hydroxylated α-cristobalite SiO2(101) (single silanols, 4.9 OH/nm²), band of the Mo-O stretch of O bonded to Mo (one mode per cell) at the reacting site before the step O-MoOCl3* + H2O → O-MoOCl2(OH)* + HCl (earlier: MoOCl4 binds at O-H and loses Cl as HCl), 1.6 nm² surface cell / r²SCAN+rVV10 (remark: such values missed their lab check in r2SCAN+rVV10) / harmonic frequency 1057 cm⁻¹ / ν̃_harm with H replaced by ²H 1057 cm⁻¹
β-Ga2O3, titanium dopant on a gallium site (Ti_{Ga}), charge 0, spin 1/2, on the Ga site with 6 O at a mean 2.00 Å, about Cs symmetry, nucleus: Ga with 4 O at 1.83 to 1.87 Å, 3.32 Å from the atom with the most spin / DD-PBE0 on HSE06 geometries (remark: the isotropic part lacks core polarization) / Fermi contact term for ⁶⁹Ga 4.10 MHz / Ga-69 dipolar hyperfine constant A_dip (A∥ = A_iso + 2A_dip) 0.58 MHz
reaction Co(tmeda)Cl2(g) + H2O(g) → Co(s) + tmeda(g) + 1/2 O2(g) + 2 HCl(g), tmeda: tetramethylethylenediamine / rev-vdW-DF2 (remark: this method missed its lab check, putting depositions too far uphill) / electronic energy of reaction 3.02 eV / Gibbs free energy of reaction at 200 °C and 1 bar partial pressure of each gas 1.80 eV / Gibbs free energy of reaction at 300 °C and 1 bar partial pressure of each gas 1.61 eV / Gibbs free energy of reaction at 400 °C and 1 bar partial pressure of each gas 1.41 eV
corundum (Al2O3), germanium–nitrogen defect pair (Ge_{Al}–N_{O}), most stable geometry for each charge state / HSE06 hybrid DFT (remark: the pair may not be bound; not checked against measurements) / lowest of the three principal elastic dipole components, charge -2, Fermi level pinned to the VBM (positive = lattice dilation) 8.3 eV / median eigenvalue of Pij for q = -2 and EF = Ev (positive = lattice expansion) 34.8 eV / P_max(q = -2, EF = E_VBM), largest eigenvalue of the elastic dipole tensor (positive = expansion) 37.7 eV